Computed values

lanthanum rhodium phosphide LaRhP (space group I41md), Sb(P) center, 1 in 10 by r2SCAN meta-GGA → density of states N(E) averaged over approximately EF ± 0.4 eV 0.544 states/eV per atom
LaPtPd4 intermetallic (space group Cmmm) by r2SCAN+rVV10 → density of states N(E) averaged over approximately EF ± 0.4 eV 0.675 states/eV per atom
Nb5Au intermetallic (space group Cmmm) by r2SCAN meta-GGA → density of states N(E) averaged over approximately EF ± 0.4 eV 0.897 states/eV per atom
Ca2Mg3Ga intermetallic (space group R-3m), Si(Ga) center, 25% Si by r2SCAN+SOC → density of states N(E) averaged over approximately EF ± 0.4 eV 0.566 states/eV per atom
niobium aluminum carbide NbAlC (space group P4/nmm) by HSE06 hybrid DFT → density of states N(E) averaged over approximately EF ± 0.4 eV 0.380 states/eV per atom
CoPt5 intermetallic (space group Amm2), Pd(Pt) center (site 3 of 5), 1 in 30 by DFT (PBEsol) → density of states N(E) averaged over approximately EF ± 0.4 eV 1.385 states/eV per atom, spin polarization near EF -32.71 %, cell spin magnetic moment 22.48 μ_B, highest spin moment of any atom 2.141 μ_B
yttrium hafnium nitride YHf5N6 (space group C2/m) by DFT (PBEsol) → density of states N(E) averaged over approximately EF ± 0.4 eV 0.299 states/eV per atom
CaRhAl11 intermetallic (space group P-1), neutral Ca(Al) center (next to 10 Al), 26-atom cell by r2SCAN meta-GGA → density of states N(E) averaged over approximately EF ± 0.4 eV 0.367 states/eV per atom
V4MoRh5 intermetallic (space group P4/mmm), Ti(V) center (site 1 of 2), 25% Ti by rSCAN → density of states N(E) averaged over approximately EF ± 0.4 eV 0.977 states/eV per atom
palladium thallium fluoride PdTl2F5 (space group P4/mmm), neutral Pd(i) center, 32-atom cell by SCAN → density of states N(E) averaged over approximately EF ± 0.4 eV 0.195 states/eV per atom
NbIn intermetallic (space group I4/mmm), neutral Nb(In) center, 24-atom cell by r2SCAN meta-GGA → density of states N(E) averaged over approximately EF ± 0.4 eV 0.639 states/eV per atom
Pd3Tl2Se2 (space group R-3m) by rMS-RPBEl → density of states N(E) averaged over approximately EF ± 0.4 eV 0.518 states/eV per atom
strontium lanthanum silver germanide SrLaAg2Ge2 (space group P-3m1), neutral V(Ag) center, 24-atom cell by BLYP → density of states N(E) averaged over approximately EF ± 0.4 eV 0.675 states/eV per atom
hafnium zirconium niobium nitride HfZrNbN3 (space group P-6m2), W(Hf) center, 1 in 8 by HSE06 hybrid DFT → density of states N(E) averaged over approximately EF ± 0.4 eV 0.200 states/eV per atom
Ta7W5 intermetallic (space group Cmmm), neutral V(Ta) center (next to 7 Ta and 7 W), 24-atom cell by r2SCAN meta-GGA → density of states N(E) averaged over approximately EF ± 0.4 eV 0.841 states/eV per atom
Mg4La2NiAu intermetallic (space group Amm2) by DFT (PBEsol) → density of states N(E) averaged over approximately EF ± 0.4 eV 0.624 states/eV per atom
Mo4AlGeC2 (space group P-6m2), neutral Mo vacancy (site 1 of 2), 32-atom cell by LAK → density of states N(E) averaged over approximately EF ± 0.4 eV 0.500 states/eV per atom
Mo3HfSe2Te6 (space group P3m1), Bi(Te) center (site 5 of 6), 1 in 24 by HSE12s → density of states N(E) averaged over approximately EF ± 0.4 eV 0.224 states/eV per atom
AuAsTe (space group Pnma), neutral Te vacancy, 24-atom cell by HSE06 hybrid DFT → density of states N(E) averaged over approximately EF ± 0.4 eV 0.266 states/eV per atom
platinum silver telluride Pt2AgTe3 (space group P-3m1), neutral Te(Pt) center (next to 2 Ag and 4 Te), 36-atom cell by DFT (PBEsol) → density of states N(E) averaged over approximately EF ± 0.4 eV 0.309 states/eV per atom
BaAuCu intermetallic (space group P-6m2), Zn(Au) center, 1 in 8 by r2SCAN+SOC (remark: doubtful) → density of states N(E) averaged over approximately EF ± 0.4 eV 0.437 states/eV per atom
Pt4SSe6Te (space group P1), N substituting for S, 1 in 4 by GFN1-xTB (tight binding) → density of states N(E) averaged over approximately EF ± 0.4 eV 0.296 states/eV per atom
Au8Ag3Ga2 intermetallic (space group Cmmm) by r2SCAN meta-GGA → density of states N(E) averaged over approximately EF ± 0.4 eV 0.295 states/eV per atom
L10 NiPt (space group P4/mmm), Ag substituting for Ni, 1 in 16 by DFT-LDA → density of states N(E) averaged over approximately EF ± 0.4 eV 1.695 states/eV per atom, spin polarization near EF -21.11 %, cell spin magnetic moment 10.88 μ_B, highest spin moment of any atom 0.575 μ_B
L10 IrV, Au(V) center, 1 in 16 by HISS → density of states N(E) averaged over approximately EF ± 0.4 eV 0.596 states/eV per atom
vanadium sulfide V5S8 (space group C2/m), Lu(V) center (site 3 of 3), 1 in 10 by HSE06 hybrid DFT → density of states N(E) averaged over approximately EF ± 0.4 eV 0.022 states/eV per atom, spin polarization near EF 96.88 %, cell spin magnetic moment 16 μ_B, highest spin moment of any atom 1.951 μ_B
Ti5Co3 (space group P4/mmm), Pd substituting for Co (13-fold site), 1 in 12 by SOGGA (remark: doubtful: the cells may be in different spin or electronic states, so their differences needn't come from the stated change) → density of states N(E) averaged over approximately EF ± 0.4 eV 1.066 states/eV per atom, cell spin magnetic moment 5.029 μ_B, highest spin moment of any atom 0.784 μ_B
ordered Sc3AsTe1.5Se0.5 (space group P-1), I(Te) center (site 1 of 2), 1 in 9 by HSE06 hybrid DFT → density of states N(E) averaged over approximately EF ± 0.4 eV 0.382 states/eV per atom
Ni2InSn3 intermetallic (space group P42/mcm) by DFT-LDA → density of states N(E) averaged over approximately EF ± 0.4 eV 0.381 states/eV per atom
HfGeS (space group P4/nmm) by DFT (PBEsol) → density of states N(E) averaged over approximately EF ± 0.4 eV 0.194 states/eV per atom
Sc7Y7Te2Se12 (space group R3), far pair by DFT (PBEsol) → density of states N(E) averaged over approximately EF ± 0.4 eV 0.561 states/eV per atom
yttrium iron telluride Y6FeTe2 (space group P-62m), Se(Te) center, 1 in 6 by r2SCAN+rVV10 → density of states N(E) averaged over approximately EF ± 0.4 eV 0.827 states/eV per atom, spin polarization near EF 5.91 %, cell spin magnetic moment 4.466 μ_B, highest spin moment of any atom 2.606 μ_B